Computed values

Compound; Symmetry; Method; Result
C18H15ClN2; P-1; r2SCAN+rVV10; "mean Bader basin volume (C) 10.2 Å³; mean Bader basin volume (H) 6.9 Å³; mean Bader basin volume (N) 16.5 Å³; mean Bader basin volume (Cl) 30.3 Å³"
C16H6CuN8; P-1, triclinic; r2SCAN+rVV10; "interband ε2 (0.5 eV) 5.3; interband ε2 (0.75 eV) 2.2; interband ε2 (1 eV) 0.59; interband ε2 (1.25 eV) 2.5; interband ε2 (1.5 eV) 0.84; interband ε2 (2 eV) 1.2"